Calculated properties

- tetragonal Ba₂Sr₂SbBiO [I4mm], (1,1) superlattice: DFT (PBEsol) ΔHf -1.5 eV atom⁻¹
- tetragonal Hf-Rh compound Hf₂Rh₃ [I4/mmm]: DFT (PBEsol) ΔHf -0.8 eV atom⁻¹
- alpha-MnSe [Fm-3m]: DFT (r2SCAN) (remark: not the ground state) ΔHf -0.9 eV atom⁻¹ [measured: formation enthalpy = -178 kJ/mol]
- BaCa2Zn2CdIn [R-3m], 2 + 2 superlattice: hybrid DFT (HSE06) (remark: doubtful: it includes the strain energy of another functional's geometry) ΔHf -0.3 eV atom⁻¹